- pristine (100) surface of TiN, reaction RuCpEt(CO)2 → Ru(C5H5)Et(CO)* + CO* (RuCpEt(CO)2 = dicarbonyl(cyclopentadienyl)(ethyl)ruthenium), 1.16 nm² cell, gas at 10 Pa: transition-state theory on optB88-vdW//r2SCAN+rVV10 (remark: r2SCAN+rVV10 missed its lab check on sticking probabilities; with estimated vibrations) log10 of the rate constant of the reaction from the adsorbed state in s⁻¹ (250 °C) 3.8
- β-Si3N4(0001) with 6.0 OH and 6.0 NH per nm², carrying the product of Mo(cht)(CO)3 → Mo(cht)(CO)2* + CO, reaction Mo(cht)(CO)2* + H2 → Mo(cht)(CO)(H2)* + CO, 1.50 nm² cell: rev-vdW-DF2//r2SCAN+rVV10 (remark: not checked against measurements; a lower path may exist; the precursor's own reaction is doubtful; the slab has a lower form) activation barrier (from the adsorbed state) 1.62 eV, transition-state energy (relative to the separated reactants) 1.54 eV
- amorphous Al2O3 with 7.2 OH per nm², reaction [C6H6N]* + ZnEt2 → Et* + [C6H6N]ZnEt (ZnEt2 = diethylzinc) at a full inhibitor layer of aniline (bound by aniline + OH* → C6H6N* + H2O; 4.5 per nm²), 1.11 nm² cell, gas at 10 Pa: transition-state theory on optB88-vdW//r2SCAN+rVV10 (remark: not checked against measurements; a higher saddle may lie on the way; one patch of a glass that a learned potential made; the slab has a lower form; with estimated vibrations) log10 of the net rate per site in s⁻¹, ignoring competing reactions (150 °C) -27.2, log10 of the net rate per site in s⁻¹, ignoring competing reactions (250 °C) -22.2, log10 of the net rate per site in s⁻¹, ignoring competing reactions (350 °C) -18.9
- wz-CoO(0001) with 5.7 bridging OH nm⁻², as a model of the native oxide on cobalt, reaction C6H11O* + H* → C6H12O at a full inhibitor layer of 3-hexyne (bound by hexyne + H* → C6H11*; 2.8 per nm²), 1.40 nm² cell: optB88-vdW//r2SCAN+rVV10 (remark: r2SCAN+rVV10 missed its lab check on layers' densities and losses; the saddle may be that of another motion; this method nearly closes the oxide's gap) activation barrier 1.51 eV
- (110) face of tungsten with a half monolayer of atomic oxygen adsorbed in threefold hollow positions (2×1 periodicity), reaction Ru(EtCp)2 → Ru(EtCp)* + EtCp* (Ru(EtCp)2 = bis(ethylcyclopentadienyl)ruthenium), 1.13 nm² cell: RPBE//r2SCAN+rVV10 (remark: not checked against measurements) reaction energy (from the separated reactants to the adsorbed products, with the surface annealed) 1.29 eV
- bare Cu(111), (1,3-cyclohexadiene)(methylcyclopentadienyl)iridium adsorbed on a full inhibitor layer of aniline (bound by aniline → C6H6N* + ½ H2; 5.4 per nm²), less one molecule per cell,, 1.48 nm² cell: r2SCAN+rVV10 (remark: not checked against measurements) molecular adsorption energy (negative if bound) -0.63 eV
- clean Ir(111) surface, MoCl5 adsorbed on a full inhibitor layer of aniline (bound by aniline → aniline*; 1.3 per nm²), 1.59 nm² cell, gas at 10 Pa: transition-state theory on optB88-vdW//r2SCAN+rVV10 (remark: not checked against measurements; with estimated vibrations) log10 of the equilibrium fractional coverage by the intact molecule, ignoring reactions (400 °C) 0.0
- hydroxylated monoclinic HfO2(-111), with 2.3 terminal OH and 2.3 bridging OH per nm², full inhibitor layer of (dimethylamino)trimethylsilane (bound by SiMe3(NMe2) + H* → SiC3H9* + C2H7N), 1.31 nm² cell, 3.1 molecules per nm²: ωB97M-V//r2SCAN+rVV10 (remark: r2SCAN+rVV10 missed its lab check on layers' densities and losses) mean reaction energy per molecule -1.08 eV
- clean Mo(110) surface, triisobutylaluminium adsorbed on a full inhibitor layer of butanethiol (bound by BuSH → C4H9S* + ½ H2; 5.9 per nm²), 1.54 nm² cell, gas at 10 Pa: transition-state theory on r2SCAN+rVV10 (remark: not checked against measurements; with estimated vibrations) log10 of the equilibrium fractional coverage by the intact molecule, ignoring reactions (250 °C) -9.6
- dimerized Si(100)-(2×1) slab bearing one NH2 per dimer along one side of the row and one H per dimer along the other, reaction [C4H9S]* + Hf(NMe2)4 → NMe2* + [C4H9S]Hf(NMe2)3 (Hf(NMe2)4 = tetrakis(dimethylamido)hafnium) at a full inhibitor layer of butanethiol (bound by BuSH + NH2* → C4H9S* + NH3; 3.4 per nm²), 1.18 nm² cell, gas at 10 Pa: transition-state theory on optB88-vdW//r2SCAN+rVV10 (remark: not checked against measurements; with estimated vibrations) log10 of the net rate per site in s⁻¹, ignoring competing reactions (150 °C) -21.6, log10 of the net rate per site in s⁻¹, ignoring competing reactions (250 °C) -18.5, log10 of the net rate per site in s⁻¹, ignoring competing reactions (350 °C) -16.4
- GaN(0001) with three OH and one H2O per four surface Ga atoms, reaction O-H* + MoF6 → O-MoF5* + HF, 1.05 nm² cell, gas at 10 Pa: transition-state theory on rev-vdW-DF2//r2SCAN+rVV10 (remark: this method missed its lab check on sticking probabilities; a higher saddle may lie on the way; the polar slab has an unscreened field; the slab has a lower form) log10 of the reverse rate constant in s⁻¹ (250 °C) 9.5, log10 of the reaction probability per collision (250 °C) 0.0
- Cu2O(100) with 5.6 bridging OH per nm² (a model of copper's native oxide), HfCl4 adsorbed on a full inhibitor layer of 3-hexyne (bound by hexyne + H* → C6H11*; 2.8 per nm²), 1.43 nm² cell: transition-state theory on HSE06-D3(BJ)//r2SCAN+rVV10 (remark: not checked against measurements; it binds more strongly between the inhibitors; with estimated vibrations) Arrhenius activation energy of molecular desorption (250 °C) 1.41 eV, log10 of the rate constant of molecular desorption in s⁻¹ (150 °C) 1.4, log10 of the rate constant of molecular desorption in s⁻¹ (250 °C) 4.6, log10 of the rate constant of molecular desorption in s⁻¹ (350 °C) 6.8
- hydroxylated monoclinic ZrO2(-111), with 4.5 bridging OH per nm², carrying the product of O-H* + Ru(PhEt)(Et-chd) → O-Ru(PhEt)(Et-chd·H)*, H2 adsorbed, 1.33 nm² cell: optB88-vdW//r2SCAN+rVV10 (remark: not checked against measurements) molecular adsorption energy (negative if bound) -0.23 eV
- hydroxyl-covered wurtzite ZnO(0001) (bridging OH coverage 5.6 nm⁻²), reaction [C4H9S]* + Ru(EtCp)2 → EtCp* + [C4H9S]Ru(EtCp) (Ru(EtCp)2 = bis(ethylcyclopentadienyl)ruthenium) at a full inhibitor layer of butanethiol (bound by BuSH + OH* → C4H9S* + H2O; 5.5 per nm²), less one molecule per cell,, 1.44 nm² cell, gas at 10 Pa: transition-state theory on rev-vdW-DF2//r2SCAN+rVV10 (remark: not checked against measurements; from a constrained structure, not a true saddle; the polar slab has an unscreened field; with estimated vibrations) log10 of the rate constant of the reaction from the adsorbed state in s⁻¹ (250 °C) -41.6
- rutile SnO2(110) bearing 4.7 on-top (terminal) OH and 4.7 bridging OH per square nanometre, reaction O-H* + Ru(EtCp)2 → O-Ru(EtCp)* + EtCpH (Ru(EtCp)2 = bis(ethylcyclopentadienyl)ruthenium) at a full inhibitor layer of (dimethylamino)trimethylsilane (bound by SiMe3(NMe2) + H* → SiC3H9* + C2H7N; 2.3 per nm²), less one molecule per cell,, 1.29 nm² cell, gas at 10 Pa: transition-state theory on rev-vdW-DF2//r2SCAN+rVV10 (remark: not checked against measurements; from a constrained structure, not a true saddle; sensitive to the slab's thickness; with estimated vibrations) log10 of the reverse rate constant in s⁻¹ (250 °C) 3.5, log10 of the forward rate per site in s⁻¹, ignoring the reverse reaction (250 °C) -13.9
- unpassivated, adsorbate-free p(2x2) Si0.5Ge0.5(100) with buckled surface dimers, reaction Si3H8 → SiH2(SiH3)* + SiH3*, 1.22 nm² cell: r2SCAN+rVV10 (remark: this method missed its lab check on barriers; a higher saddle may lie on the way; a lower path may exist; an unconfirmed saddle; one random arrangement of the alloy) activation barrier (from the adsorbed state) 0.21 eV, transition-state energy (relative to the separated reactants) -0.57 eV
- disordered RuO2 layer on Ru(0001), with 3.8 OH per nm² (a model of ruthenium's native oxide), carrying the product of O-H* + MoO2Br2 → O-MoO2Br* + HBr, reaction MoO2Br* + H2 → MoHOBr(OH)*, 1.57 nm² cell: r2SCAN+rVV10 (remark: not checked against measurements; one patch of a glass that a learned potential made) activation barrier (from the adsorbed state) 1.24 eV, transition-state energy (relative to the separated reactants) 1.14 eV, reaction energy (from the separated reactants to the adsorbed products) 0.22 eV
- H-terminated Si(100)-(2×1) (one H per dimer atom) vs. a-SiO2 (4.1 OH/nm²), initial uptake of bis(tert-butylimido)bis(dimethylamido)molybdenum with no inhibitor, precursor at 10 Pa: transition-state theory on optB88-vdW//r2SCAN+rVV10 (no better than guessing on published processes) (remark: r2SCAN+rVV10 missed its lab check on sticking probabilities; first steps on ideal surfaces, not a film's selectivity; one patch of a glass that a learned potential made; the limits are for a further step that takes 1 s or no time; the slab has a lower form; this approach missed its lab check on selectivity; uptake on H-terminated Si may be too high; uptake on SiO2 may be too high) lower limit of log10 of the uptake rate on H-terminated Si over that on SiO2 (150 °C) -3.9, lower limit of log10 of the uptake rate on H-terminated Si over that on SiO2 (250 °C) -4.3, lower limit of log10 of the uptake rate on H-terminated Si over that on SiO2 (350 °C) -4.6, upper limit of log10 of the uptake rate on H-terminated Si over that on SiO2 (150 °C) -2.1, upper limit of log10 of the uptake rate on H-terminated Si over that on SiO2 (250 °C) -2.9, upper limit of log10 of the uptake rate on H-terminated Si over that on SiO2 (350 °C) -3.4
- bare Ge(100) in the p(2×2) buckled-dimer reconstruction, (tert-butyl)phosphine adsorbed, 1.28 nm² cell: transition-state theory on HSE06-D3(BJ)//r2SCAN+rVV10 (remark: not checked against measurements) Arrhenius activation energy of molecular desorption (250 °C) 1.58 eV, log10 of the rate constant of molecular desorption in s⁻¹ (150 °C) -1.7, log10 of the rate constant of molecular desorption in s⁻¹ (250 °C) 1.9, log10 of the rate constant of molecular desorption in s⁻¹ (350 °C) 4.3, log10 of the rate constant of molecular desorption in s⁻¹ (450 °C) 6.1
- bare c-TaN(100) (distorted), reaction MoCl5 → MoCl4* + Cl* at a full inhibitor layer of butylphosphonic acid (bound by BuPO3H2 → PC4H10O3* + ½ H2; 5.2 per nm²), 1.54 nm² cell: r2SCAN+rVV10 (remark: not checked against measurements; a structure isn't fully relaxed; from a constrained structure, not a true saddle; its electronic state is in doubt; the adsorbed precursor is ionized, so this holds only at about one per cell; the ideal slab's distortion is peculiar to this cell) activation barrier (from the adsorbed state) 5.35 eV
- a-SiO2 with an OH site density of 4.1 sites/nm², reaction O-H* + Cu(dmap)2 → O-Cu(dmap)* + Hdmap (Cu(dmap)2 = bis(1-dimethylamino-2-propoxo)copper) at a full inhibitor layer of (dimethylamino)trimethylsilane (bound by SiMe3(NMe2) + H* → SiC3H9* + C2H7N; 2.8 per nm²), 1.45 nm² cell, gas at 10 Pa: transition-state theory on optB88-vdW//r2SCAN+rVV10 (remark: not checked against measurements; crowded by its periodic images; one patch of a glass that a learned potential made; the slab has a lower form; with estimated vibrations) log10 of the net rate per site in s⁻¹, ignoring competing reactions (150 °C) -17.1, log10 of the net rate per site in s⁻¹, ignoring competing reactions (250 °C) -14.8, log10 of the net rate per site in s⁻¹, ignoring competing reactions (350 °C) -13.3
- clean Ru(0001) surface, reaction C5H9O2* + H2 → tBuCOOH + H* at a full inhibitor layer of pivalic acid (bound by tBuCOOH → C5H9O2* + ½ H2; 3.8 per nm²), 1.57 nm² cell, gas at 10 Pa: transition-state theory on r2SCAN+rVV10 (remark: this method missed its lab check on layers' densities and losses; a bond of the adsorbed molecule is much longer than in the gas; the loss may only thin the layer) log10 of the net rate per site in s⁻¹, ignoring competing reactions (150 °C) -2.2, log10 of the net rate per site in s⁻¹, ignoring competing reactions (250 °C) -0.1, log10 of the net rate per site in s⁻¹, ignoring competing reactions (350 °C) 1.3, log10 of the net rate per site in s⁻¹, ignoring competing reactions (450 °C) 2.0
- a-Ta2O5 with an OH site density of 4.7 sites/nm², dicarbonyl(methylcyclopentadienyl)(nitrosyl)molybdenum adsorbed, 1.27 nm² cell: transition-state theory on HSE06-D3(BJ)//r2SCAN+rVV10 (remark: not checked against measurements; one patch of a glass that a learned potential made; the slab has a lower form) Arrhenius activation energy of molecular desorption (250 °C) 1.43 eV, log10 of the rate constant of molecular desorption in s⁻¹ (150 °C) 1.9, log10 of the rate constant of molecular desorption in s⁻¹ (250 °C) 5.2, log10 of the rate constant of molecular desorption in s⁻¹ (350 °C) 7.4, log10 of the rate constant of molecular desorption in s⁻¹ (450 °C) 9.0
- hydrogen-terminated 4H-SiC(0001) surface with one H bonded to each topmost Si, reaction Si-H* + Mo(PhEt)2 → Si-Mo(PhEt)(PhEt·H)* (Mo(PhEt)2 = bis(ethylbenzene)molybdenum), 0.98 nm² cell: r2SCAN+rVV10 (remark: crowded by its periodic images; on the hexagonally stacked one of this polytype's two terraces; other bonds change too) H-C distance at the transition state (a bond that the reaction forms) 1.56 Å, Mo-Si distance at the transition state (a bond that the reaction forms) 2.58 Å, Si-H distance at the transition state (a bond that the reaction breaks) 2.42 Å, lower bound on the transition state's imaginary frequency 692 cm-1
- clean Pt(111) surface, reaction MoO2(acac)2 → MoO(acac)2* + O* (MoO2(acac)2 = bis(acetylacetonato)dioxomolybdenum), 1.67 nm² cell: rev-vdW-DF2//r2SCAN+rVV10 (remark: r2SCAN+rVV10 missed its lab check on barriers; a higher saddle may lie on the way; an unconfirmed saddle; its electronic state is in doubt) activation barrier (from the adsorbed state) 1.18 eV, transition-state energy (relative to the separated reactants) -0.57 eV
- model native oxide of Mo: a-MoO3, 4.1 OH nm⁻², reaction O-H* + MoO2Cl2 → O-MoO2Cl* + HCl at a full inhibitor layer of pyridine (bound by pyridine → C5H4N* + H*; 2.0 per nm²), less one molecule per cell,, 1.46 nm² cell, gas at 10 Pa: transition-state theory on optB88-vdW//r2SCAN+rVV10 (remark: not checked against measurements; a lower path may exist; from a constrained structure, not a true saddle; its electronic state is in doubt; one patch of a glass that a learned potential made; the constraint may raise the top; with estimated vibrations) Arrhenius activation energy of the reaction from the adsorbed state (400 °C) 1.09 eV, log10 of the rate constant of the reaction from the adsorbed state in s⁻¹ (400 °C) 5.1
- pristine (110) surface of NiAl, reaction MoOCl4 → MoOCl3* + Cl*, 0.92 nm² cell, gas at 10 Pa: transition-state theory on r2SCAN+rVV10 (remark: this method missed its lab check on sticking probabilities) log10 of the prefactor of the reaction from the adsorbed state in s⁻¹ (250 °C) 12.2, log10 of the rate constant of the reaction from the adsorbed state in s⁻¹ (250 °C) 12.1